DFT results

Calculations on MgAlCrO4 (space group Imma) with r²SCAN+U yield a stiffness coefficient c11 of 339 GPa, a stiffness coefficient c12 of 86.8 GPa, a stiffness coefficient c13 of 147 GPa, a stiffness coefficient c22 of 320 GPa, a stiffness coefficient c23 of 163 GPa and a stiffness coefficient c33 of 289 GPa.

With r²SCAN, we obtain for orthorhombic Sc₂CoAuGa₄ (space group Amm2) a CIELAB lightness L* of 78, a redness (a*) of 1, a b* of 1 and a chroma (C*ab) of 1.

Calculations on triclinic K₄InO₃ (space group P-1) with r²SCAN yield a r2SCAN gap without SOC of 2.05 eV.

With r²SCAN, we obtain for cubic Mg₄Ir₇As₆ (space group Im-3m) a real permittivity ε′ at 633 nm of 13 and an ε″(633 nm) of 22.

Calculations on triclinic YAm₃Ti₄O₁₂ (space group P1) with r²SCAN+U yield a mean Y Bader volume of 12.4 Å^3, a mean Am Bader volume of 17.7 Å^3, a mean Ti Bader volume of 7.2 Å^3 and a mean O Bader volume of 11.9 Å^3.

Calculations on monoclinic VSe₄Br (space group C2/c) with r²SCAN+rVV10 yield a mean V Bader volume of 9.1 Å^3, a mean Se Bader volume of 25.8 Å^3 and a mean Br Bader volume of 31.3 Å^3.

With r²SCAN, we obtain for tin-119 Mössbauer spectra of tetragonal Sc₂ZrSn (space group P4/mmm) a Sn isomer shift δ (vs. CaSnO₃ or SnO₂) of 1.52 mm/s, a Sn quadrupole splitting of -0.04 mm/s, a principal component of the electric field gradient at the tin site of 0.52 ×10²¹ V/m² and an EFG asymmetry (Sn) of 0.00.

With r²SCAN, we obtain for tetragonal RhIr₃Al₄ (space group I4/mmm) a mean atoms-in-molecules (AIM) charge on Rh of -1.70 e, a mean atoms-in-molecules (AIM) charge on Ir of -2.44 e and a mean atoms-in-molecules (AIM) charge on Al of 2.25 e.